DFT results

compound	space group	case	method	remark	result
tungsten cluster (n = 5) on a monolayer MoSe2 support	-	no reaction with the surface	r2SCAN+rVV10	this method missed its lab check	energy of the heaped or upright form less the flat-lying form -2.51 eV
an isolated pair of neutral Ga atoms	-	lowest electronic state found, relative to the separate atoms	scalar-relativistic PBE0	not checked against measurements	interatomic potential at 0.6 Å 835.3 eV; interatomic potential at 0.7 Å 483.6 eV; interatomic potential at 0.8 Å 291.7 eV; interatomic potential at 0.9 Å 172.2 eV; interatomic potential at 1 Å 102.7 eV; interatomic potential at 1.1 Å 63.06 eV
amorphous 1:3:6 indium-gallium-zinc oxide	-	O atom (bonded to 3 Ga and 1 Zn; 2.97 Å from the defect) at an O vacancy (charge 0; the missing O was bonded to 1 Ga and 3 Zn; nearest metals Ga at 1.6 Å, Zn at 1.6 Å, Zn at 1.9 Å, Zn at 2.5 Å and Zn at 3.3 Å)	HSE06 on r2SCAN geometries	such values missed their lab check; a learned potential made the glass	¹⁷O quadrupole coupling C_Q (eQV_zz/h) -2.34 MHz
[WO(O2)3]²⁻ in aqueous solution	-	roughly pentagonal bipyramidal, singlet, ligand bound by 6 O; ligand, in any protonation state: peroxide	ωB97M-V/SMD//B3LYP-D4 with no outer waters	-	lowest Wiberg bond order from W to the ligand's O 0.50; highest Wiberg bond order from W to the ligand's O 0.69; W–oxo Wiberg bond index 1.60
thermal ALD of Al3Sc on Al/Sc-terminated Al3Sc(111) from ScCp3, then AlH(CH3)2	-	doses: 10 Pa for 2 s then 100 Pa for 10 s, with 5 s purges	a mean-field microkinetic model on optB88-vdW//rev-vdW-DF2 (worse than guessing on published processes)	this model missed its lab check; the precursor already loosens a ligand as it lands; the model has no sink for the precursor's carbon, so any that stays limits growth; the cycles deposit an excess of the co-reactant's metal, with solid C favoured; the co-reactant alone keeps depositing its own metal	net Al growth per cycle at 200 °C 740 atoms/nm²; net Sc growth per cycle at 200 °C 0.00 atoms/nm²; net Al growth per cycle at 300 °C 38000 atoms/nm²; net Sc growth per cycle at 300 °C 0.00 atoms/nm²; net Al growth per cycle at 400 °C 120000 atoms/nm²; net Sc growth per cycle at 400 °C 0.00 atoms/nm²
L21 AuCuZn2	-	after r2SCAN structural relaxation	GGA-PBEsol	the lattice has imaginary phonons at 295 K in one or more functionals	ρ₀λ figure of merit in the constant-mean-free-path approximation 8.00 ×10⁻¹⁶ Ω m²
ordered Hf0.5Zr0.5O2	No. 7	nearest-neighbor Si_{Hf}–V_{Zr} pair, polar orthorhombic phase, Hf and Zr in alternate (001) planes, charge -4, C1 symmetry, local vibrational mode: the 2nd highest of 4, mainly a stretch of O-Si	r²SCAN	its lab check passed, but had no case like this	harmonic vibrational frequency shift on substituting ³⁰Si for the defect's ²⁸Si -9.5 cm⁻¹; harmonic isotopic shift on replacing ¹⁶O with ¹⁸O at a site 1.63 Å from the defect's Si -24.6 cm⁻¹
twin boundary on the (30-31) plane of WC-type MoP	-	-	PBEsol + Landauer transport	the same calculation in r2SCAN missed its lab check on pure metals' clean boundaries	areal resistance 2.80 fΩ m²; average probability of electron reflection 64.0 %; Landauer–Büttiker conductance per unit area 0.2286 ×10¹⁵ S/m²